Calculated properties

monoclinic Co$_2$OF$_3$ in No. 4 | r2SCAN+U | crystallographic density D$_x$: 4.79 g/cm3 | energy relative to competing phases: 58 meV per atom
tetragonal FeGaO$_2$F$_2$ in No. 109 | r2SCAN+U | crystallographic density D$_x$: 5.01 g/cm3
trigonal Ca$_2$PaN$_2$ in No. 164 | vdW-DF-cx | crystallographic density D$_x$: 5.88 g/cm3 | density of states at the Fermi level: 0.658 per eV per atom
orthorhombic Tl$_3$ScF$_6$ in No. 44 | r2SCAN | crystallographic density D$_x$: 6.95 g/cm3 | energy relative to competing phases: 39 meV per atom | cohesive energy per atom: 4.38 eV/atom
orthorhombic Mg(OH)$_2$ in No. 36 | r2SCAN+rVV10 | crystallographic density D$_x$: 2.53 g/cm3 | energy relative to competing phases: 37 meV per atom | cohesive energy per atom: 4.31 eV/atom [lab value: Mg(OH)2 (P-3m1): cohesive energy = 2005.9 kJ/mol (298.15 K, atomisation enthalpy at 298 K); Mg(OH)2 (brucite, P-3m1): density = 2.4 g/cm³]
rhombohedral CaBi$_2$S$_4$ in No. 166 | r2SCAN | crystallographic density D$_x$: 5.32 g/cm3 | energy relative to competing phases: 25 meV per atom | cohesive energy per atom: 3.62 eV/atom
Cs2HfTe3 in C2/m | PBE | crystallographic density D$_x$: 4.45 g/cm3 | energy relative to competing phases: 38 meV per atom | cohesive energy per atom: 3.52 eV/atom
1144-type RbSrFe$_4$As$_4$ | r2SCAN | crystallographic density D$_x$: 5.41 g/cm3 | cohesive energy per atom: 3.77 eV/atom | density of states at the Fermi level: 0.56 per eV per atom
SrAlF5 in P21 | r2SCAN | crystallographic density D$_x$: 4.11 g/cm3 | energy relative to competing phases: 20 meV per atom | cohesive energy per atom: 5.43 eV/atom
La3Se4 in I-43d | PBE | crystallographic density D$_x$: 6.46 g/cm3 | energy relative to competing phases: 11 meV per atom | cohesive energy per atom: 5.33 eV/atom | density of states at the Fermi level: 1.02 per eV per atom
orthorhombic SrLaI$_3$ in No. 36 | r2SCAN+rVV10 | crystallographic density D$_x$: 5.36 g/cm3 | cohesive energy per atom: 3.63 eV/atom
TbVO3 in Pnma | r2SCAN+U | crystallographic density D$_x$: 7.55 g/cm3
tetragonal Sc$_5$Ta$_5$Os$_6$Pt$_2$ in No. 99 | r2SCAN | crystallographic density D$_x$: 14.75 g/cm3 | energy relative to competing phases: 16 meV per atom | cohesive energy per atom: 7.37 eV/atom | density of states at the Fermi level: 0.29 per eV per atom
monoclinic Co$_2$Pd$_2$Au in No. 12 | PBE | crystallographic density D$_x$: 12.26 g/cm3 | energy relative to competing phases: 126 meV per atom | cohesive energy per atom: 4.01 eV/atom | density of states at the Fermi level: 0.93 per eV per atom
tetragonal FeO in No. 131 | r2SCAN+U | crystallographic density D$_x$: 4.90 g/cm3 [lab value: FeO (Fm-3m): density = 6 g/cm³ (300 K)]
orthorhombic TiPtBe in No. 62 | r2SCAN | crystallographic density D$_x$: 10.25 g/cm3 | energy relative to competing phases: 54 meV per atom | cohesive energy per atom: 5.49 eV/atom | density of states at the Fermi level: 0.60 per eV per atom
monoclinic LaH(CN$_2$) in No. 11 | r2SCAN+rVV10 | crystallographic density D$_x$: 4.62 g/cm3 | energy relative to competing phases: -16 meV per atom | cohesive energy per atom: 5.69 eV/atom
TiNiBe2 in R-3m | r2SCAN | crystallographic density D$_x$: 4.80 g/cm3 | cohesive energy per atom: 4.58 eV/atom | density of states at the Fermi level: 0.59 per eV per atom
orthorhombic Cs$_3$Au$_3$P$_2$ in No. 63 | r2SCAN+rVV10 | crystallographic density D$_x$: 6.80 g/cm3 | energy relative to competing phases: 17 meV per atom | cohesive energy per atom: 3.19 eV/atom
monoclinic Fe$_2$ZrBr$_{10}$ in No. 12 | r2SCAN+rVV10 | crystallographic density D$_x$: 4.46 g/cm3 | energy relative to competing phases: 27 meV per atom | cohesive energy per atom: 3.36 eV/atom
monoclinic SrCa$_2$SnS$_4$ in No. 8 | r2SCAN | crystallographic density D$_x$: 3.46 g/cm3 | energy relative to competing phases: 30 meV per atom | cohesive energy per atom: 4.57 eV/atom
cubic Y$_4$Fe$_3$C$_3$ in No. 223 | r2SCAN | crystallographic density D$_x$: 4.92 g/cm3 | energy relative to competing phases: 79 meV per atom | cohesive energy per atom: 5.56 eV/atom | density of states at the Fermi level: 0.50 per eV per atom
LuCuS2 in P63mc | r2SCAN | crystallographic density D$_x$: 6.48 g/cm3 | energy relative to competing phases: -16 meV per atom | cohesive energy per atom: 5.09 eV/atom
Heusler Co2MnGa in Fm-3m | PBE | crystallographic density D$_x$: 8.63 g/cm3 | energy relative to competing phases: -78 meV per atom | cohesive energy per atom: 4.36 eV/atom | density of states at the Fermi level: 0.52 per eV per atom
Ba3In2P4 in Pnnm | r2SCAN | crystallographic density D$_x$: 4.59 g/cm3 | energy relative to competing phases: 9 meV per atom | cohesive energy per atom: 3.73 eV/atom
Ba2ScOsO6 in Fm-3m | r2SCAN | crystallographic density D$_x$: 7.41 g/cm3 | energy relative to competing phases: -124 meV per atom | cohesive energy per atom: 6.12 eV/atom
rhombohedral Cu$_3$TeS$_3$Br in No. 160 | r2SCAN | crystallographic density D$_x$: 4.98 g/cm3 | cohesive energy per atom: 3.25 eV/atom
tetragonal SrCuAl$_2$Si in No. 107 | PBE | crystallographic density D$_x$: 4.02 g/cm3 | energy relative to competing phases: -49 meV per atom | cohesive energy per atom: 3.69 eV/atom | density of states at the Fermi level: 0.24 per eV per atom
orthorhombic Sr$_5$IrPbGe in No. 69 | r2SCAN | crystallographic density D$_x$: 5.64 g/cm3 | cohesive energy per atom: 3.41 eV/atom | density of states at the Fermi level: 0.167 per eV per atom
NaGdTiO4 in Pnma | r2SCAN+U | crystallographic density D$_x$: 4.74 g/cm3 | energy relative to competing phases: 28 meV per atom
trigonal La$_2$OSe$_2$ in No. 164 | r2SCAN | crystallographic density D$_x$: 5.31 g/cm3 | energy relative to competing phases: 608 meV per atom | cohesive energy per atom: 5.42 eV/atom
tolbachite (CuCl$_2$) | r2SCAN+rVV10 | crystallographic density D$_x$: 3.51 g/cm3 | cohesive energy per atom: 3.06 eV/atom [lab value: density = 3.4 g/cm³ (monoclinic, 298 K), cohesive energy = 2.85 eV per atom (heats of formation)]